Computed values

With PBEsol on HSE06 geometries, we obtain for Hf on Al's site next to Y on Al's site in wurtzite AlN in P63mc (charge 0, spin 1/2, about C1 symmetry, nucleus: Al with 4 N at 1.88 to 1.89 Å, 5.31 Å from the atom with the most spin) (remark: the isotropic part lacks core polarization) a ²⁷Al Fermi contact coupling A_iso of 26.9 MHz and a b(²⁷Al) = (A∥ − A_iso)/2 of 0.88 MHz.